1. amorphous oxide with a metal composition of In:Ga:Zn = 1:3:6, O atom (bonded to 4 Zn; 3.22 Å from the defect) at an O vacancy (charge +2; the missing O was bonded to 1 Ga and 2 Zn; nearest metals Zn at 2.3 Å, Zn at 2.4 Å, Zn at 2.9 Å, Ga at 3.0 Å and Ga at 3.1 Å): HSE06 on r2SCAN geometries (remark: such values missed their lab check; a learned potential made the glass; includes a lasting rearrangement of the glass) ¹⁷O quadrupole coupling constant (C_Q) 2.48 MHz
2. amorphous In-Zn-O with In:Zn = 5:1, O atom (bonded to 3 In at 2.01 to 2.17 Å), defect-free, quenched sample 3: HSE06 on r2SCAN geometries (remark: such values missed their lab check; a learned potential made the glass) ¹⁷O quadrupole coupling constant (C_Q) -3.85 MHz
3. amorphous Ga-Zn-O with Ga:Zn = 1:5, O atom (bonded to 4 Zn; 3.37 Å from the defect) at an O vacancy holding two H (charge +2; as one H on metal and a hydroxyl; the missing O was bonded to 1 Ga and 3 Zn; nearest metals Ga at 1.7 Å, Zn at 2.1 Å, Zn at 2.1 Å, Zn at 2.3 Å and Zn at 3.4 Å): LAK on r2SCAN geometries (remark: such values missed their lab check; a learned potential made the glass; the sign means little, as η is near 1) ¹⁷O quadrupole coupling constant (C_Q) 2.24 MHz
4. amorphous In-Ga-Zn oxide (In:Ga:Zn = 1:2:1), O atom (of a hydroxyl; neighbours Ga at 1.88 Å (which has 4 O), In at 2.21 Å (6 O); H at 1.000 Å; 1.0 Å from the defect) at interstitial H (charge +1; as a hydroxyl; nearest metals Ga at 2.3 Å, In at 2.6 Å, Ga at 2.8 Å, Ga at 2.8 Å and Ga at 2.9 Å): r2SCAN (remark: such values missed their lab check; a learned potential made the glass) ¹⁷O quadrupole coupling constant (C_Q) 5.18 MHz, electric-field-gradient (EFG) asymmetry η 0.67
5. amorphous In-Zn-O with In:Zn = 1:3, O atom (bonded to 4 Zn; 3.26 Å from the defect) at an O vacancy with one H 3.0 Å away (charge -1; as H on metal; the missing O was bonded to 1 In and 3 Zn; the metals nearest to the vacant site are Zn at 1.4 Å, Zn at 1.5 Å, In at 2.1 Å, Zn at 2.5 Å and Zn at 3.2 Å): HSE06 on r2SCAN geometries (remark: such values missed their lab check; a learned potential made the glass; it may ionize in a larger cell; metals trap two of the electrons, and in HSE06 such forms are almost never as stable as charge +1) ¹⁷O quadrupole coupling constant (C_Q) -1.96 MHz
6. amorphous In-Zn-O with In:Zn = 1:2, O atom (bonded to 3 In and 1 Zn; 3.05 Å from the defect) at an O vacancy holding two H (charge 0; as two H on metals; the missing O was bonded to 2 In and 2 Zn; nearest metals In at 2.1 Å, Zn at 2.2 Å, Zn at 2.4 Å, In at 2.8 Å and Zn at 3.0 Å): LAK on r2SCAN geometries (remark: such values missed their lab check; a learned potential made the glass; includes a lasting rearrangement of the glass) ¹⁷O quadrupole coupling constant (C_Q) -2.67 MHz
7. amorphous In-Ga-O with In:Ga = 2:1, O atom (bonded to 3 In and 1 Ga; 2.50 Å from the defect) at an O vacancy holding two H (charge 0; as two H on metals; the missing O was bonded to 4 In; nearest metals In at 2.2 Å, In at 2.2 Å, In at 2.3 Å, In at 2.4 Å and Ga at 3.7 Å): r2SCAN (remark: such values missed their lab check; a learned potential made the glass) ¹⁷O quadrupole coupling constant (C_Q) -2.29 MHz, electric-field-gradient (EFG) asymmetry η 0.85
8. amorphous Ga-Zn-O with Ga:Zn = 2:1, O atom (bonded to 2 Ga and 1 Zn; 3.14 Å from the defect) at an O vacancy holding one H (charge -1; as H on metal; the missing O was bonded to 2 Ga and 1 Zn; nearest metals Ga at 1.6 Å, Zn at 1.8 Å, Ga at 3.1 Å, Zn at 3.4 Å and Ga at 3.5 Å): HSE06 on r2SCAN geometries (remark: such values missed their lab check; a learned potential made the glass; metals trap two of the electrons) ¹⁷O quadrupole coupling constant (C_Q) 4.89 MHz
9. a-InGaZnO$_4$ at a low density of 4.75 g/cm³, O atom (bonded to 1 In and 2 Ga; 3.21 Å from the defect) at an O vacancy holding two H (charge 0; as two H on metals; the missing O was bonded to 1 In and 3 Zn; nearest metals Zn at 1.8 Å, In at 1.9 Å, Zn at 2.0 Å, Zn at 3.2 Å and Zn at 3.2 Å): HSE06 on r2SCAN geometries (remark: such values missed their lab check; a learned potential made the glass; includes a lasting rearrangement of the glass) ¹⁷O quadrupole coupling constant (C_Q) 5.93 MHz
10. amorphous oxide with a metal composition of In:Ga:Zn = 2:3:1, O atom (bonded to 1 In, 1 Ga and 2 Zn; 2.96 Å from the defect) at an O vacancy holding one H (charge +1; as H on metal; the missing O was bonded to 2 Ga and 1 Zn; nearest metals Ga at 1.7 Å, Ga at 1.7 Å, Zn at 2.6 Å, Ga at 3.5 Å and Zn at 3.5 Å): r2SCAN (remark: such values missed their lab check; a learned potential made the glass; includes a lasting rearrangement of the glass; the sign means little, as η is near 1) ¹⁷O quadrupole coupling constant (C_Q) -3.06 MHz, electric-field-gradient (EFG) asymmetry η 0.95
11. amorphous oxide with a metal composition of In:Ga:Zn = 3:2:1, O atom (bonded to 1 In, 2 Ga and 1 Zn at 1.88 to 2.22 Å), defect-free, quenched sample 4: r2SCAN (remark: such values missed their lab check; a learned potential made the glass) ¹⁷O quadrupole coupling constant (C_Q) 2.75 MHz, electric-field-gradient (EFG) asymmetry η 0.55
12. amorphous In-Ga-Zn oxide (In:Ga:Zn = 3:1:1), O atom (bonded to 4 In; to 3 In without the defect; 3.55 Å from the defect) at interstitial H (charge -1; as a hydroxyl; nearest metals Zn at 2.5 Å, In at 2.6 Å, In at 2.6 Å, Ga at 2.6 Å and In at 2.9 Å): HSE06 on r2SCAN geometries (remark: such values missed their lab check; a learned potential made the glass; metals trap two of the electrons, and in HSE06 such forms are almost never as stable as charge +1; includes a lasting rearrangement of the glass) ¹⁷O quadrupole coupling constant (C_Q) 4.71 MHz